DFT results

Calculations on decohesion between adjacent (10-11) planes in LiNbO₃ (R3c) (LiNbO3-type structure, a corrugated cut whose sides interlock by 0.60 Å, with O outermost on both sides) with DFT (r2SCAN) yield a P-wave modulus perpendicular to the plane of 219 GPa.